1. tetragonal CuDyGe2Ir in P4/nmm: GGA-PBE compression modulus 123 GPa
2. Ba2LuNbO6 in P21/c: r²SCAN magnetic moment 0.00 Bohr magnetons per atom
3. Fe2CoRh in F-43m: GGA-PBE formation enthalpy 0.04 eV per atom
4. AgHg2GaO4 in P2/m: r²SCAN average volume per atom 15.0 Å³/atom